Calculated properties

crystal, symmetry, case, theory, calculated VBM–CBM gap [eV]
(010)-oriented Pb3S2Se surface, C2/c, 19.0 Å film, GAM, 0.4
(110)-oriented Sc2RuIr surface, Fm-3m, 6.7 Å film, HSE06, 0.0